Computed values

CdZn4Se2Te3 [Cm] | optB88-vdW | theoretical band-gap energy: 0.7 eV
copper germanide Cu5Ge [Cmmm], (100) surface plane, 3.6 Å thick layer | HISS | theoretical band-gap energy: 0.0 eV
Cd3STe2 [P3m1] | PBEsol (remark: doubtful: the gap is so narrow that the bands may be crossed or inverted) | theoretical band-gap energy: 0.1 eV
rubidium lithium aluminum fluoride Rb2LiAlF6 [P-3m1], (11-20) surface plane, 5.9 Å thick layer | HLE16 | theoretical band-gap energy: 7.3 eV
ScZr5Zn4 intermetallic [P4/mmm], (110) surface plane, 6.9 Å thick layer | HSE06 | theoretical band-gap energy: 0.0 eV
KIrTeSe [C2/m] | optB88-vdW | theoretical band-gap energy: 0.8 eV
TaW4Mo intermetallic [P2_1/m] | HSE06 | theoretical band-gap energy: 0.0 eV
MnSi2, (001) film, about 15 Å thick, with Ge for the outermost Si | r2SCAN | theoretical band-gap energy: 0.0 eV